PBEsol + defect scattering theory run on Ni₃Si (Pm-3m), Cᵢ–V_Ni center (remark: not checked against measurements; may not be converged with the cell's size) finished: specific residual resistivity (dilute limit) = 60.0 μΩ cm per at.%
hybrid DFT (HSE06) run on As dangling bond, one As, one Ga and one In backbond, near the Al₂O₃/In₀.₅Ga₀.₅As(001) interface with As-terminated In₀.₅Ga₀.₅As, 1.4 Å into the In0.5Ga0.5As from interface 2, the lower As-terminated (001) face of In0.5Ga0.5As against Al2O3, total charge 0, reaction: among the atoms of As-Cl + H2O, a step that breaks As-Cl, Al-O, Al-O and O-H and forms As-O, O-H, O-Al, Al-Cl and Al-O (remark: one path at one site in one model; an end point may not be fully relaxed; the path dips below its start; not checked against measurements) finished: energy of the final state relative to the initial state = 1.36 eV
r2SCAN + T-matrix and Boltzmann transport run on GaSb-I, point defect Cuᵢ, charge state +1, free-carrier scattering neglected (remark: this method missed its lab check on dopants that give free carriers; the defect's scattering is probably a little low) finished: lattice thermal conductivity κ_L (300 K, 1e17 defects/cm³) = 36.2 W/m-K, lattice thermal conductivity at room temperature for a defect concentration of 1 × 10¹⁸ cm⁻³ = 36.0 W/m-K, 300 K lattice thermal conductivity at a defect density of 1E19 cm-3 = 33.8 W/m-K, lattice thermal conductivity at room temperature for a defect concentration of 1 × 10²⁰ cm⁻³ = 23.5 W/m-K, lattice thermal conductivity κ_L (300 K, 1e21 defects/cm³) = 10.1 W/m-K
rev-vdW-DF2 run on the reaction CH3C(C)NCCH2* → CH3CC* + CH2CN* on Al/Cu-terminated η2-CuAl(001) (axes b < c < a) (remark: this method missed its lab check) finished: transition-state energy relative to the adsorbed reactant = 1.38 eV
DFT-PBEsol run on diffusion of the pair of substitutional P and a vacancy on Ti sites along the (113) twin boundary in C54 TiSi2, with a the shortest axis and c the longest (remark: not checked against measurements; a path might leave an antisite behind; may depend on the cell's width; a lower path may exist) finished: migration activation energy in-plane, at right angles to [1-10] = 4.90 eV
r2SCAN+rVV10//rev-vdW-DF2 run on iPr-dad adsorbed on Al-terminated NiAl(100), iPr-dad: 1,4-diisopropyl-1,4-diazabutadiene (remark: the same calculation in rev-vdW-DF2 missed its lab check) finished: E_ad (negative = bound) = -4.47 eV, formation energy (gas-phase references: CH₄, NH₃, H₂) = 4.93 eV
DFT (r2SCAN) run on amorphous In-Ga-Zn oxide (In:Ga:Zn = 5:1:3), O atom (bonded to 2 In and 1 Zn; to 2 In and 2 Zn without the defect; 2.79 Å from the defect) at an O vacancy holding one H (charge -1; as H on metal; the missing O was bonded to 2 In and 2 Zn; nearest metals In at 1.7 Å, In at 2.0 Å, Zn at 2.3 Å, Zn at 2.9 Å and Ga at 3.6 Å) (remark: not checked against measurements; a learned potential made the glass; it may ionize in a larger cell; metals trap two of the electrons, and in HSE06 such forms are almost never as stable as charge +1; without the cell's charged background, about 0.2 eV higher per unit of positive charge; with the core hole its sign may differ) finished: O 1s binding energy shift in the initial-state approximation, relative to the O mean in the pristine film = -0.27 eV, initial-state ΔBE(O 1s) vs. the same atom without the defect = -0.20 eV
hybrid DFT (HSE06) run on alpha-quartz GeO₂ (P3₁21), F_O–Y_Ge center, charge -1, spin 1/2, about C1 symmetry, nucleus: F with 1 Y at 2.16 Å and 1 Ge at 2.17 Å, part of the defect, 2.17 Å from the atom with the most spin (remark: this charge is never the stable one; in a test radical the isotropic part was over 25% off the all-electron value) finished: ¹⁹F hyperfine A-tensor eigenvalue with the smallest absolute value = 380 MHz, intermediate-magnitude principal value of the ¹⁹F hyperfine tensor = 384 MHz, largest-magnitude principal value of the ¹⁹F hyperfine tensor = 1024 MHz, core-polarization contribution to the isotropic ¹⁹F hyperfine constant = -142 MHz
PBE0-D3(BJ)/SMD//B3LYP-D4 run on cleavage of the Sn–O bond in the tin-oxo resist model cluster Sn(OH)₃-OSn(OH)₂CH₃ by aqueous HF, 3 addl. explicit H2O, 1 M etchant, alt. path (not lowest found), ligand association at the metal first (remark: this method missed its lab check; the metal has fewer neighbors than in many solids, so may react far more easily than its film; the metal may hold too few waters; ωB97M-V's barriers on metals are below measured ones; forms with a further bridge, which can be much lower, were left out) finished: maximum Gibbs energy rise from the reactants or any minimum to a later transition state at 25 °C = 33.4 kJ/mol
ωB97M-V//r2SCAN+rVV10 run on ZrCp(NMe2)3 adsorbed on amorphous HfO2 with 6.7 F per nm², adsorbed without dissociation, 0.84/nm² (remark: not checked against measurements; one small patch, and a learned potential made the glass; the surface is metastable, as it has a lower form) finished: energy of adsorption, negative when adsorption is favorable = -2.70 eV
r2SCAN ΔSCF on r2SCAN+rVV10 geometries run on amorphous Al₂O₃ bearing 7.2 fluorine atoms per square nanometer, C atom (bonded to 3 H and C) of intact adsorbed Pt(MeCp)Me3, surface concentration Γ = 0.90 nm⁻² (remark: not checked against measurements; one small patch, and a learned potential made the glass; the surface is metastable, as it has a lower form) finished: core-level C 1s binding-energy shift (relative to C bonded to 3 H and C in gaseous Pt(MeCp)Me3) = 0.19 eV, initial-state part of the C 1s shift (relative to C bonded to 3 H and C in gaseous Pt(MeCp)Me3) = 1.00 eV, final-state (screening) part of the C 1s shift (relative to C bonded to 3 H and C in gaseous Pt(MeCp)Me3) = -0.81 eV
DD-PBE0 on HSE06 geometries run on anatase TiO₂ (I4₁/amd), point defect Y_Ti, net charge 0, spin state S = 1/2, defect symmetry ~C2v (remark: a lower, rearranged state exists) finished: total spin population on the O atoms = 1.05 electrons, total spin population on the Ti atoms = -0.05 electrons, total spin population on the Y atoms = 0.00 electrons